DFT results

Calculations on monoclinic Zr2TiN2 in C2/m with r²SCAN yield a B_0 of 203 GPa.

With r²SCAN, we obtain for tetragonal Sr3Al2O6 (tristrontium aluminate) in I4/mmm a B_0 of 134 GPa.

With r²SCAN, we obtain for triclinic NiV9O15 in P-1 a B_0 of 230 GPa.

With r²SCAN, we obtain for orthorhombic Y3Pt in Pnma (no spin) a B_0 of 56 GPa.

With r²SCAN, we obtain for MgIn8 in I4/mmm a B_0 of 44 GPa.

Calculations on tetragonal Fe3Al4 in I4/mmm with r²SCAN yield a B_0 of 141 GPa.

With r²SCAN, we obtain for monoclinic Li4AgF5 in C2/m a B_0 of 58 GPa.

With r²SCAN+U, we obtain for Cu6CrO8 in Fm-3m a B_0 of 155 GPa.